Formula; Case; Theory; Remark; QCC C_Q for In-115 [MHz]; Electric field gradient asymmetry parameter
non-crystalline InGaZnO4; "In atom (with a share of the trapped electrons; neighbours O at 2.07, 2.18 and 2.38 Å; nearest metal Ga at 2.81 Å; 4.03 Å from the defect) at an O vacancy holding one H (charge -1; as H on metal; the missing O was bonded to 3 In and 1 Zn; nearest metals In at 2.1 Å, Zn at 2.3 Å, In at 2.5 Å, In at 2.8 Å and Ga at 3.0 Å)"; LAK on r2SCAN geometries; "such values missed their lab check, which had only other elements; a learned potential made the glass; it may ionize in a larger cell; metals trap two of the electrons, and in HSE06 such forms are almost never as stable as charge +1; includes a lasting rearrangement of the glass"; -450; 0.44